Computed values

Crystal  Symmetry  Method  C12 [GPa]  C13 [GPa]  C33 [GPa]  C44 [GPa]  Maximum atom-resolved spin moment [μB]  Polycrystalline Poisson's ratio ν (Hill average)
tetragonal FePt2Ga  I4/mmm  r2SCAN  204.4  154.8  301.1  68.96  3.262  0.350
rhombohedral CoPt2Pd  R-3m  PBEsol  179.2  154.4  403.4  76.70  2.022  0.322
tetragonal Co3Zn  P4/mmm  SOGGA  102.2  173.8  244.2  143.0  1.604  0.307
hexagonal MnFe2Co  P-6m2  PBEsol  146.9  82.14  485.5  152.1  0.923  0.204